Calculated properties

## orthorhombic F₄MgZn (space group Cmmm, No. 65), [010] axis strained uniaxially by +1.6%
DFT-LDA results
strain-induced change in total energy: 1.357 meV per atom
uniaxial stress (tension positive): 2.906 GPa

## MoS₂, two-dimensional (2D) nanosheet
GFN1-xTB (tight binding) results
average two-dimensional elastic modulus E2D: 78.86 N/m

## orthorhombic O₇ScTaY₂ (space group Cmmm, No. 65), lattice parameters set to La₂ScTaO₇ values
HSEsol results
theoretical band gap Eg: 4.51 eV

## tetragonal AlBiO₃ (space group P4mm, No. 99)
PBE+D3(BJ) results
formation energy from the elements: -2.18 eV per atom